Simulation summary

crystal, system, functional, remark, +1/0 CTL referenced to the VBM of amorphous Si3N4 [eV], E_CBM(a-Si3N4) − ε(+1/0) [eV], +1/0 CTL referenced to the VBM of amorphous SiO2 [eV], E_CBM(a-SiO2) − ε(+1/0) [eV]
N substituting for O near the interface of SiO2 on Si3N4, "a-SiO2 side, 5.2 Å from interface 2, site with 2 Si nearest neighbors", DFT-HSE06, one site in one model; one charge is only metastable; this method missed its lab check, -1.10, 5.54, 1.26, 6.21